Simulation summary

An O atom (bonded to 1 In, 1 Ga and 2 Zn; 3.89 Å from the defect) at interstitial H (charge -1; as a hydroxyl; nearest metals Ga at 2.5 Å, Ga at 2.7 Å, In at 2.8 Å, Ga at 3.2 Å and Zn at 3.2 Å) in non-crystalline InGaZnO4 was studied in LAK on r2SCAN geometries (remark: such values missed their lab check; a learned potential made the glass; it may ionize in a larger cell; metals trap two of the electrons, and in HSE06 such forms are almost never as stable as charge +1; includes a lasting rearrangement of the glass), where its C_Q(¹⁷O) equals 2.95 MHz.